Relaxed structures from a DFT study of these cases:
- a Si dangling bond (backed by three N) with added H near the interface of Si3N4 on the polar faces of GaN
- a Si dangling bond (backed by three N) near the interface of Si3N4 on the polar faces of GaN

They can include metastable forms and reference structures, such as a clean host or a free molecule. Learned potentials proposed many of the starting structures, and made any amorphous part.

A periodic cell (Ga75H21N146Si50, charge +1, net moment 1 μB), relaxed in r2SCAN:
292
Lattice="11.4786 0 0 -0.4415 11.4701 0 -0.2932 -0.2245 23.9293" pbc="T T T"
H 7.234 10.304 0.023
N 10.156 1.232 0.445
N 0.028 6.63 0.546
N 9.18 4.404 0.688
N 6.988 1.967 0.794
N 3.835 2.715 0.84
N 0.757 3.566 0.839
N 6.127 4.981 0.765
N 2.164 8.859 0.827
N 10.534 9.636 0.781
N 4.298 11.093 0.782
N 1.681 0.436 0.851
N 3.047 5.776 0.934
N 8.297 7.355 0.926
N 5.26 8.081 0.889
N 7.412 10.406 1.011
Ga 8.732 2.498 1.255
Ga 10.124 7.843 1.349
Ga 9.226 10.973 1.317
Ga 0.39 1.679 1.364
Ga 5.69 3.17 1.413
Ga 10.943 4.874 1.424
Ga 4.777 6.269 1.42
Ga 1.753 7.052 1.38
Ga 0.833 10.183 1.386
Ga 6.526 0.276 1.451
Ga 3.373 0.899 1.46
Ga 2.567 4.052 1.479
Ga 7.846 5.561 1.463
Ga 3.914 9.342 1.493
Ga 6.997 8.618 1.56
N 0.351 1.741 3.338
N 8.791 2.504 3.27
N 10.963 4.831 3.342
N 10.101 7.846 3.31
N 9.216 10.937 3.296
N 6.528 0.197 3.402
N 3.469 0.948 3.406
N 5.649 3.26 3.37
N 2.565 4.003 3.411
N 7.869 5.549 3.381
N 4.806 6.315 3.38
N 1.689 7.088 3.352
N 3.905 9.364 3.41
N 0.811 10.123 3.358
N 6.997 8.611 3.462
Ga 1.676 0.45 3.992
Ga 10.085 1.235 3.994
Ga 7.009 1.995 3.964
Ga 3.9 2.731 4.034
Ga 0.793 3.507 4.005
Ga 9.204 4.265 3.986
Ga 6.099 5.026 4.023
Ga 3.019 5.806 3.995
Ga -0.062 6.601 4.02
Ga 8.346 7.335 4.019
Ga 2.119 8.866 4.025
Ga 10.525 9.647 3.977
Ga 7.452 10.427 4.008
Ga 5.225 8.086 4.059
Ga 4.341 11.157 4.059
N 7.003 1.986 5.933
N 9.211 4.273 5.935
N 10.525 9.646 5.935
N 1.683 0.455 5.962
N 10.089 1.222 5.956
N 3.897 2.742 5.981
N 0.806 3.509 5.957
N 6.109 5.032 5.963
N 3.017 5.803 5.952
N -0.069 6.581 5.964
N 8.339 7.343 5.958
N 5.222 8.092 5.991
N 2.126 8.873 5.97
N 7.45 10.412 5.959
N 4.338 11.157 6
Ga 6.556 0.207 6.601
Ga 3.441 0.962 6.624
Ga 0.375 1.728 6.627
Ga 8.759 2.49 6.588
Ga 5.67 3.242 6.596
Ga 2.572 4.021 6.606
Ga 10.975 4.787 6.594
Ga 7.88 5.552 6.566
Ga 4.78 6.298 6.605
Ga 1.707 7.084 6.598
Ga 10.099 7.877 6.602
Ga 7 8.623 6.577
Ga 3.89 9.369 6.614
Ga 0.804 10.149 6.622
Ga 9.212 10.909 6.61
N 8.756 2.494 8.541
N 5.663 3.235 8.548
N 10.989 4.788 8.546
N 7.876 5.563 8.503
N 1.715 7.085 8.54
N 6.993 8.624 8.521
N 6.544 0.192 8.562
N 3.442 0.964 8.58
N 0.386 1.725 8.6
N 2.574 4.016 8.564
N 4.784 6.286 8.552
N 10.106 7.902 8.552
N 3.889 9.354 8.553
N 0.814 10.146 8.594
N 9.212 10.907 8.571
Ga 9.201 4.298 9.129
Ga -0.058 6.599 9.14
Ga 8.331 7.352 9.121
Ga 5.232 8.081 9.142
Ga 10.083 1.225 9.197
Ga 6.991 1.975 9.188
Ga 3.894 2.746 9.217
Ga 0.828 3.511 9.243
Ga 6.126 5.015 9.159
Ga 3.01 5.797 9.202
Ga 2.131 8.857 9.223
Ga 7.441 10.394 9.186
Ga 4.316 11.138 9.176
Ga 1.703 0.44 9.286
Ga 10.542 9.677 9.283
N 8.342 7.373 11.038
N 10.063 1.24 11.138
N 9.195 4.337 11.054
N 6.14 4.982 11.114
N -0.062 6.632 11.061
N 5.243 8.042 11.08
N 4.276 11.089 11.114
N 6.992 1.956 11.159
N 3.895 2.751 11.179
N 0.826 3.525 11.245
N 3.004 5.796 11.156
N 2.143 8.828 11.182
N 7.429 10.389 11.155
N 1.715 0.425 11.271
N 10.552 9.738 11.317
Ga 6.477 0.149 11.711
Ga 8.773 2.561 11.699
Ga 10.956 4.865 11.654
Ga 7.871 5.62 11.716
Ga 4.798 6.249 11.704
Ga 10.088 7.895 11.732
Ga 6.997 8.584 11.702
Ga 3.929 9.279 11.749
Ga 5.67 3.213 11.769
Ga 1.671 7.048 11.815
Ga 3.489 0.954 11.866
Ga 0.347 1.707 11.857
Ga 2.603 4.042 11.909
Ga 9.127 10.996 11.865
Ga 0.923 10.099 12.006
H 3.768 1.114 13.447
H 0.206 1.529 13.397
N 6.11 -0.02 13.545
N 8.939 2.946 13.554
N 10.784 5.196 13.588
N 8.073 5.772 13.637
N 5.004 6.096 13.608
N 9.995 7.814 13.631
N 6.98 8.278 13.595
N 1.407 7.103 13.747
N 4.056 8.672 13.746
N 2.968 4.257 13.819
N 9.032 -0.017 13.932
N 5.585 3.124 13.878
H -0.026 4.529 14.003
N 1.557 9.794 13.962
H 6.562 3.367 14.085
Si 9.142 4.567 14.085
H 4.259 9.611 14.125
Si 8.398 7.415 14.152
Si 5.494 7.611 14.199
Si -0.224 6.828 14.269
Si 4.591 4.639 14.373
H 0.449 2.665 14.455
Si 2.384 8.324 14.486
H 9.332 10.956 14.479
Si 5.616 1.311 14.568
Si 6.968 11.156 14.615
Si 8.839 1.703 14.709
N 0.545 3.405 15.158
N 7.261 1.357 15.279
Si 2.154 3.924 15.295
Si 0.891 10.586 15.253
N 1.523 0.797 15.499
N 10.669 10.638 15.681
N 9.196 4.325 15.754
N 4.657 0.466 15.897
N 10.098 1.832 15.91
N 3.343 2.757 15.864
N 5.693 7.64 15.91
N 8.468 7.853 15.86
N 6.588 10.164 15.929
N -0.388 6.785 16.019
N 4.724 4.826 16.099
Si 10.604 3.458 16.182
N 2.805 8.033 16.176
Si -0.104 0.798 16.282
Si 3.021 1.168 16.266
H 9.035 5.116 16.363
N 1.956 5.265 16.409
Si 7.038 8.579 16.448
Si 9.804 7.581 16.903
Si 4.377 7.926 16.906
N 1.289 10.023 16.897
Si 5.275 10.863 16.919
Si 4.553 3.341 16.994
H 6.429 2.052 17.067
Si 3.454 5.396 17.212
Si 0.494 5.754 17.163
Si -0.363 10.192 17.303
N 4.246 9.579 17.526
N 11.075 4.207 17.619
Si 2.51 9.164 17.607
N 5.699 2.35 17.721
H 6.814 6.036 17.842
N 2.596 1.35 17.918
N 10.304 8.91 17.946
N -0.138 0.313 18.006
N 9.4 6.429 18.096
N 4.071 6.696 18.108
N 6.856 0.114 18.174
N 3.497 3.993 18.196
N 7.086 8.759 18.159
H 2.011 0.622 18.303
N 0.606 6.744 18.598
H 8.745 2.134 18.655
Si 7.929 5.984 18.801
Si 2.671 2.721 18.94
Si 7.374 10.353 18.884
N 9.646 2.2 19.123
Si 10.065 3.88 19.06
Si 5.918 1.264 19.159
N 8.36 4.42 19.344
N 2.111 8.845 19.339
Si 10.364 0.679 19.422
Si 10.567 6.508 19.382
N 8.981 10.667 19.506
Si 10.112 9.291 19.65
Si 6.505 8.12 19.727
Si 4.283 6.275 19.835
Si 1.608 7.264 19.948
N 4.98 -0.073 19.955
N 1.301 3.022 19.968
N 3.817 2.293 20.118
N 10.935 4.972 20.085
N 5.428 4.895 20.168
N 2.57 5.854 20.276
N 7.5 6.854 20.254
N 9.901 7.767 20.327
N 4.897 7.919 20.281
N 6.643 9.749 20.323
N 6.401 2.467 20.373
Si 7.119 4.029 20.442
N 2.144 0.317 20.503
Si 1.133 4.649 20.618
N -0.025 9.884 20.602
Si 1.719 10.061 20.585
Si 3.777 0.733 20.797
Si 4.897 3.362 20.759
Si 4.783 9.731 20.81
N 10.989 0.931 21.138
Si 1.129 1.591 21.057
H -0.386 10.695 21.121
Si 8.694 7.368 21.478
H 0.171 8.231 21.529
N 0.708 7.364 21.569
N 3.137 9.875 21.679
Si 7.262 10.091 21.923
N 8.363 0.283 22.149
N 7.363 4.297 22.179
N 0.785 4.828 22.333
N 8.205 8.742 22.328
N 4.511 3.637 22.417
N 9.549 6.02 22.367
N 5.53 10.142 22.41
H 7.562 0.821 22.504
N 4.078 0.936 22.474
Si 9.802 1.255 22.502
N 1.673 2.294 22.541
N 10.123 3.032 22.522
H 5.492 6.117 22.566
Si -0.164 6.236 22.652
Si 8.969 4.392 22.842
Si 5.788 4.719 22.944
Si 3.426 2.4 23.047
Si 0.377 3.346 23.045
Si 4.051 10.824 22.962
H 1.926 8.632 23.734
H 10.166 9.395 23.689
H 7.949 7.286 23.844
H 5.01 7.915 23.799
